Computed values

optB88-vdW on rev-vdW-DF2 geometries gives an ordered monolayer of the phosphonic acid C4H11O3P (R-PO(OH)2 → RPO3H* + H*, R = butyl, H* on a surface anion) on bare (001) surface of the monoclinic polymorph of HfO2 (3.79 molecules per nm², 1 per cell) (remark: not checked against measurements; includes a rearrangement of the surface) a SAM formation energy per molecule vs the unfunctionalized surface and gas-phase precursor (negative if exothermic) of -3.89 eV. r2SCAN+rVV10 gives the reaction BH3(g) → BH2* + H* (dissociative adsorption; BH2 goes to the Sn atom and H to the Ge atom) at the two atoms of one dimer (bare Ge and bare Sn) on clean (001) surface of germanium with 2×1 periodicity (2.56 nm² cell) a zero-point energy correction to the transition-state energy relative to the separated reactants of 0.03 eV and a change in the product's energy relative to the separated reactants on including ZPE of 0.05 eV. harmonic transition-state theory on optB88-vdW//rev-vdW-DF2 gives the reaction Rh(hfac)(CO)2* + O* → Rh(CO)2* + CF3C(O)2CHC(CF3)O* on Rh(211) (hfac: hexafluoroacetylacetonate) (remark: the same calculation in rev-vdW-DF2 missed its lab check on barriers; the path may rise further; the barrier may be too low, as DFT didn't follow the whole path; a much lower path may exist; only an estimate, as no saddle converged) a log10(kf/s⁻¹) at 200 °C, per site at unit coverages of -2.0, a log10(kf/s⁻¹) at 300 °C, per site at unit coverages of 0.4, a log10(kf/s⁻¹) at 400 °C, per site at unit coverages of 2.2 and a log10 of the backward rate constant in site⁻¹ s⁻¹ at 300 °C and unit coverages of 7.1. r2SCAN+rVV10 gives the band of the C-H stretch of CH3 bonded to N (the 2nd highest in wavenumber of 3 such; one mode per cell) at the reacting site after the step N-H* + HfCp(NMe2)3 → N-Hf(C5H5)(NMe2)2* + HNMe2 on β-Si3N4(0001) (NH2: 6.0 nm⁻², NH: 6.0 nm⁻²) (1.5 nm² cell) (remark: not checked against measurements; the product may have lower forms) an out-of-plane IR intensity per cell of 1.0 km/mol. RPBE on r2SCAN+rVV10 geometries predicts that a shorted MIM structure with iridium-terminated IrAl(001) plates and a (001)-oriented P4mm KNbO3 insulator (17 cation planes thick, ending in KO, CsCl-type IrAl strained to fit the film, abrupt single-domain model) (remark: the same calculation in r2SCAN+rVV10 missed its lab check; the electrode is strained by up to 6.1%; sensitive to the k-mesh; carriers spilled into the film in r2SCAN+rVV10, so barriers and fields reflect a pinned band edge, not the interface; includes any change in the interface's bonding) has an electron barrier with polarization pointing away from the electrode minus that with it pointing toward the electrode of 0.72 eV. DFT-LDA gives Pca2₁ HfO2 with 6.25% Ce on the cation sites ((111) film at -3% biaxial strain, one quasi-random Hf30Ce2O64 cell, uniform polarization reversal through the tetragonal structure) (remark: the same calculation in r2SCAN+rVV10 missed its lab check; real films switch at far lower fields) an intrinsic coercive field from the maximum slope of the switching path, forward of 10.2 MV/cm and an ideal coercive field from the steepest point of the switching energy profile, backward of 10.3 MV/cm. PBE0-D3(BJ)//ωB97X-D3(BJ) predicts that the gas-phase dissociation IrCp(CO)(py) → IrCp(CO) + pyridine (py: pyridine) (remark: not checked against measurements; a ground state's spin is unsure) has a BDE(0 K) of 1.86 eV. PBE0-D3(BJ)//ωB97X-D3(BJ) predicts that the gas-phase dissociative electron attachment e⁻ + SiH2(NEt2) → SiH(NEt2) + H⁻ (remark: not checked against measurements) has a 0 K thermochemical threshold energy of 1.63 eV. r2SCAN+rVV10 predicts that the reaction Si-O + HCl → Si-Cl + H-O of one molecule with one Si-O bond in SiCO glass without hydrogen (carbon content 9 at.%, represented by Si42C10O64) (at one 1.7 Å bond picked for a low transition state, with the attacked Si bonded to 3 O and 1 C, and the leaving O to 2 Si at an angle of 125° to the bond, before the molecule comes) (remark: the glass is a bond-switching model) has a net charge on the attacked Si by Bader partitioning of 3.09 e and a leaving O Bader charge of -1.61 e. ωB97M-V/SMD//B3LYP-D4 predicts that the fourth transition state in the aqueous oxidation of the In-P bond of In(OH)2(H2O)-PH2 (a cluster model of InP) by HO2⁻ (3 further explicit waters, etchant at 1 mol/L, multistep oxidation; at this point: In-P breaks) has a WBI of the In–P bond to the leaving group of 0.13, an IAO charge on the central In atom of 1.53 e and an IAO atomic charge on the departing P atom of 0.57 e. r²SCAN gives Nb/N co-substituted polar orthorhombic Hf0.5Zr0.5O2, Nb at 12.5% of the cation sublattice and N at 6.25% of the anion sublattice (stress-free, one quasi-random Hf14Zr14Nb4O60N4 cell, single domain, axis 1 the long one and 3 along the polarization as counted from fluorite) (remark: not checked against measurements) an e33 of -1.29 C/m², an e31 of -2.44 C/m², an e32 of -1.90 C/m², an e15 of -0.45 C/m² and an e24 of 0.78 C/m². scalar-relativistic CCSD(T) predicts that the argon–rubidium neutral-atom pair in isolation (lowest electronic state found, relative to the separate atoms) (remark: not checked against measurements) has a potential energy of interaction with the atoms 0.9 Å apart of 208.3 eV, a potential energy of interaction with the atoms 1 Å apart of 141.7 eV, a potential energy of interaction with the atoms 1.1 Å apart of 97.98 eV, a potential energy of interaction with the atoms 1.2 Å apart of 69.86 eV, a potential energy of interaction with the atoms 1.3 Å apart of 50.88 eV and a potential energy of interaction with the atoms 1.4 Å apart of 37.83 eV. r²SCAN gives an O atom (bonded to 1 In and 3 Zn; 2.74 Å from the defect) at an O vacancy holding two H (charge 0; as two H on metals; the missing O was bonded to 1 In and 2 Zn; nearest metals Zn at 2.2 Å, In at 2.2 Å, Zn at 2.4 Å, In at 2.9 Å and Zn at 3.2 Å) in a-InGaZnO (In:Ga:Zn = 2:1:3) (remark: such values missed their lab check; a learned potential made the glass) a ¹⁷O quadrupole coupling constant (C_Q) of -1.25 MHz and a ηQ of 0.62. RPBE//rev-vdW-DF2 gives the reaction Mo(CH2CHCH2)Cp(CO)2(g) + 18 N2O(g) → Mo(s) + 10 CO2(g) + 5 H2(g) + 18 N2(g) (remark: this method missed its lab check, putting depositions too far uphill) an electronic contribution to the reaction energy of -43.13 eV, a thermodynamic driving force as ΔG of reaction at 200 °C, each gas at 1 bar of -54.00 eV, a thermodynamic driving force as ΔG of reaction at 300 °C, each gas at 1 bar of -55.93 eV and a thermodynamic driving force as ΔG of reaction at 400 °C, each gas at 1 bar of -57.90 eV. HSE06 on r2SCAN geometries gives an O vacancy (charge +1; the missing O was bonded to 1 Ga and 3 Zn; nearest metals Ga at 1.8 Å, Zn at 1.9 Å, Zn at 2.1 Å, Zn at 2.6 Å and Ga at 3.1 Å) in a-InGaZnO (In:Ga:Zn = 1:3:6) (remark: not checked against measurements; a learned potential made the glass; this form is never the stable one in HSE06) an rms width of the whole ESR spectrum from In, Ga and H hyperfine coupling of 26.7 mT, a standard deviation of the full EPR spectrum due to In, Ga and H hyperfine splittings excluding the largest-contributing nucleus of 10.8 mT and a spin participation ratio (as a fraction of a cell of about 150 atoms) of 0.060. scalar-relativistic PBE0 predicts that the rhodium–bismuth neutral-atom pair in isolation (lowest electronic state found, relative to the separate atoms) (remark: not checked against measurements; lacks spin-orbit coupling, which matters here) has a potential energy of interaction with the atoms 1.2 Å apart of 134.6 eV, a potential energy of interaction with the atoms 1.3 Å apart of 87.37 eV, a potential energy of interaction with the atoms 1.4 Å apart of 56.39 eV, a potential energy of interaction with the atoms 1.5 Å apart of 35.77 eV, a potential energy of interaction with the atoms 1.6 Å apart of 21.98 eV and a potential energy of interaction with the atoms 1.8 Å apart of 7.013 eV. r2SCAN ΔSCF on HSE06 geometries predicts that an O atom (bonded to 3 Zr at 2.08 to 2.17 Å; 4.4 Å into the amorphous ZrO2 from the SiO2/ZrO2 interface nearest the channel's upper face) in a stack of ZrO2/SiO2 gate stack on Si(001) (remark: atoms' shifts narrowly missed their lab check; one small model of the interface; a final state kept from drawing electrons into an empty level; includes this model's interface dipole) has an O 1s core-electron binding-energy shift ΔEb against the interior average of the amorphous SiO2 on the top face of the channel of -1.86 eV. r2SCAN+rVV10//rev-vdW-DF2 gives RuOF2 adsorbed on the Ru (0001) facet (remark: the same calculation in rev-vdW-DF2 missed its lab check on binding energies; may be bound too weakly, as this method favours another spin; some starts fell apart, so it may be short-lived) a G_ads (harmonic), 10 Pa, 200 °C of -3.26 eV, a G_ads (harmonic), 10 Pa, 300 °C of -2.98 eV and a G_ads (harmonic), 10 Pa, 400 °C of -2.70 eV. HSE06 on r2SCAN geometries predicts that an In atom (bonded to 5 O at 2.03 to 2.29 Å) in a-InGaZnO (In:Ga:Zn = 10:1:1) (defect-free, quenched sample 2) (remark: such values missed their lab check, which had only other elements; a learned potential made the glass) has a quadrupole coupling constant C_Q of ¹¹⁵In of 242 MHz. ωB97M-V//r2SCAN+rVV10 predicts that (3-aminopropyl)triethoxysilane adsorbed on Si(100)-(2×1), with one H on each dimer atom (coverage 0.42 per nm², intact) (remark: not checked against measurements) has an adsorption energy, defined as E(adsorbate/surface) − E(surface) − E(free adsorbate) of -0.76 eV. ωB97X-D3(BJ) gives gaseous MgMe⁺ (singlet, cation of: methylmagnesium) a magnesium–carbon distance of 2.049 Å. PBEsol on HSE06 geometries predicts that Cu_Zr in baddeleyite (ZrO2) (charge +1, spin 1, about C1 symmetry, nucleus: Cu with 4 O at 1.80 to 1.84 Å, part of the defect, 1.84 Å from the atom with the most spin) (remark: a lower, rearranged state exists) has a N↑ − N↓ in the atom's Voronoi cell of 0.053 electrons. r²SCAN predicts that amorphous indium zinc oxide (In:Zn = 1:1 in atomic ratio) with interstitial hydrogen (mean over samples) (remark: a learned potential made the glass; the activation energy is too high, to judge by measurements) has an Em (long-range, from the deepest site), q = +1 of 1.23 eV. ωB97M-V//ωB97X-D3(BJ) predicts that the gas-phase dissociative ionization e⁻ + SiF3(OtBu) → SiF2(OtBu) + F⁺ + 2 e⁻ (remark: not checked against measurements) has a 0 K thermochemical threshold energy of 24.51 eV. transition-state theory on rev-vdW-DF2//r2SCAN+rVV10 predicts that the reaction Ru(PhEt)(Et-chd) → Ru(PhEt)* + Et-chd (Ru(PhEt)(Et-chd) = (1-ethyl-1,4-cyclohexadiene)(ethylbenzene)ruthenium) at a full inhibitor layer of trimethoxy(propyl)silane (bound by Si(nPr)(OMe)3 + H* → SiC5H13O2* + CH4O; 2.8 per nm²) on amorphous SiO2 surface bearing 4.1 OH groups per nm² (1.45 nm² cell, gas at 10 Pa) (remark: not checked against measurements; crowded by its periodic images; from a constrained structure, not a true saddle; one patch of a glass that a learned potential made; the final products' energy is unknown; the slab has a lower form; with estimated vibrations) has a log10 of the net turnover frequency in s⁻¹ at 150 °C, neglecting competing reactions of -69.8, a log10 of the net turnover frequency in s⁻¹ at 250 °C, neglecting competing reactions of -56.9 and a log10 of the net turnover frequency in s⁻¹ at 350 °C, neglecting competing reactions of -48.1. ωB97M-V//ωB97X-D3(BJ) gives the gas-phase dissociative electron attachment e⁻ + InMe3(PMe3) → InMe2(PMe3) + CH3⁻ (remark: not checked against measurements) a 0 K thermochemical threshold energy of 2.78 eV. r2SCAN+rVV10 predicts that Mg-doped polar orthorhombic HfO2 (Pca2₁) with Mg on 3.12% of cation sites and charge-compensating vacancies on 1.56% of O sites ((111) film at +1% biaxial strain, one quasi-random Hf31MgO63 cell, single domain, axis 1 the long one and 3 along the polarization as counted from fluorite) (remark: not checked against measurements) has an elastic stiffness coefficient c11 (Voigt notation) of 353 GPa, an elastic stiffness coefficient c22 (Voigt notation) of 394 GPa, an elastic stiffness coefficient c33 (Voigt notation) of 396 GPa, an elastic stiffness coefficient c23 (Voigt notation) of 124 GPa, an elastic stiffness coefficient c13 (Voigt notation) of 100 GPa and an elastic stiffness coefficient c12 (Voigt notation) of 130 GPa. rev-vdW-DF2//r2SCAN+rVV10 gives bis(cyclopentadienyl)dihydridomolybdenum adsorbed on a full inhibitor layer of aniline (bound by aniline + OH* → C6H6N* + H2O; 4.5 per nm²), less one molecule per cell, on amorphous Al2O3 surface bearing 7.2 OH groups per nm² (1.11 nm² cell) (remark: not checked against measurements; one patch of a glass that a learned potential made; the slab has a lower form) a molecular adsorption energy, E(surface + molecule) − E(surface) − E(molecule) of -0.58 eV. CCSD(T)//ωB97X-D3(BJ) gives the gas-phase dissociative ionization e⁻ + GaMe2(O2CH) → GaMe(O2CH) + CH3⁺ + 2 e⁻ (remark: not checked against measurements) a 0 K thermochemical threshold energy of 13.19 eV. RPBE on r2SCAN+rVV10 geometries gives one Sb atom on free-standing monolayer h-BN with a four-atom hole (one B and its three neighbours) (remark: not checked against measurements) a through-sheet diffusion barrier from where the atom lands of 2.66 eV. DFT-LDA predicts that monoclinic (P21/c) HfO2 with Si on 6.25% of the cation sites and uncompensated vacancies on 3.12% of the O sites (stress-free, one quasi-random Hf30Si2O62 cell) (remark: not checked against measurements) has a smallest of the three pseudocubic lattice parameters of 5.048 Å, an intermediate axis length of the pseudocubic unit cell of 5.081 Å and a largest of the three pseudocubic cell lengths of 5.246 Å. r2SCAN+rVV10 predicts that CF2 adsorbed on amorphous Si2N2O with 1.7 NH2, 3.4 OH and 3.4 NH per nm² (coverage 0.85 per nm², intact) (remark: one small patch, and a learned potential made the glass; the surface is metastable, as it has a lower form; at best metastable, as a reacted form is lower in r2SCAN+rVV10) has a net atoms-in-molecules (Bader) charge on the adsorbate of -0.29 e and a shift in the local vacuum level above the surface upon adsorption of 0.57 eV.